DFT results

| Formula | Symmetry | System | Functional | Result | measured |
|---|---|---|---|---|---|
| α-NbO2 | I41/a | - | MACE-MPA-0 (machine-learned potential) | C44 70.87 GPa; Poisson's ratio νH in the Hill approximation 0.353; longitudinal acoustic velocity (polycrystalline average) 7.298 km s⁻¹; polycrystalline transverse sound velocity 3.476 km s⁻¹; Debye temperature (elastic) 505.3 K | C44 94 GPa (single crystal, 293 K), Poisson's ratio 0.319 (tetragonal, 296 K, Hill average from single-crystal constants, ultrasonic pulse), longitudinal speed of sound 7.877 km/s (tetragonal, 298 K, Hill average from single-crystal constants, ultrasonic pulse), transverse speed of sound 4.069 km/s (tetragonal, 298 K, Hill average from single-crystal constants, ultrasonic pulse), Debye temperature 596 K (low-temperature phase (distorted rutile), from elastic constants) |
| Mn4Hg2S5Se | P3m1 | - | PET-OMat-S (machine-learned potential) | C44 14.67 GPa; Poisson's ratio νH in the Hill approximation 0.366; longitudinal acoustic velocity (polycrystalline average) 3.950 km s⁻¹; polycrystalline transverse sound velocity 1.814 km s⁻¹; Debye temperature (elastic) 209.6 K | - |
| Co2RuSi2 | R3m | - | PET-OMat-S (machine-learned potential) | C44 56.14 GPa; Poisson's ratio νH in the Hill approximation 0.371; longitudinal acoustic velocity (polycrystalline average) 6.030 km s⁻¹; polycrystalline transverse sound velocity 2.728 km s⁻¹; Debye temperature (elastic) 402.6 K | - |
| DyInSe2 | R-3m | - | SevenNet-0 (machine-learned potential) | C44 19.26 GPa; Poisson's ratio νH in the Hill approximation 0.289; longitudinal acoustic velocity (polycrystalline average) 3.210 km s⁻¹; polycrystalline transverse sound velocity 1.749 km s⁻¹; Debye temperature (elastic) 189.3 K | - |
| K2Pd | P6/mmm | - | AM05 | C44 1.18 GPa | - |
| MnCoP | P-62m | at the lattice parameters of MnRhP | SevenNet-l3i5 (machine-learned potential) | C44 54.89 GPa; Poisson's ratio νH in the Hill approximation 0.274; longitudinal acoustic velocity (polycrystalline average) 5.429 km s⁻¹; polycrystalline transverse sound velocity 3.027 km s⁻¹; Debye temperature (elastic) 430.1 K | - |
| ZnHg2STe2 | P3m1 | - | PBEsol | C44 14.35 GPa; Poisson's ratio νH in the Hill approximation 0.364; longitudinal acoustic velocity (polycrystalline average) 3.018 km s⁻¹; polycrystalline transverse sound velocity 1.395 km s⁻¹; Debye temperature (elastic) 151.8 K | - |
| ZrCd2Sb | I-4m2 | at the lattice parameters of ZrZn2Sb | PET-OMAD-S (machine-learned potential) | C44 81.39 GPa; Poisson's ratio νH in the Hill approximation 0.319 | - |
| Ac2SiI2 | P-3m1 | at the lattice parameters of Ac2SiBr2 | rev-vdW-DF2 | C44 34.20 GPa; Poisson's ratio νH in the Hill approximation 0.334 | - |
| HfRu6Sn | P4/mmm | - | PET-OMat-S (machine-learned potential) | C44 91.96 GPa; Poisson's ratio νH in the Hill approximation 0.362; longitudinal acoustic velocity (polycrystalline average) 5.041 km s⁻¹; polycrystalline transverse sound velocity 2.345 km s⁻¹; Debye temperature (elastic) 315.6 K | - |
| Ba2CN2H2 | P-3m1 | - | rev-vdW-DF2 | C44 -4.45 GPa | - |
| L12 Fe3Pt | - | - | PET-OMat-S (machine-learned potential) | C44 68.49 GPa; Poisson's ratio νH in the Hill approximation 0.367; longitudinal acoustic velocity (polycrystalline average) 4.008 km s⁻¹; polycrystalline transverse sound velocity 1.836 km s⁻¹; Debye temperature (elastic) 261.6 K | - |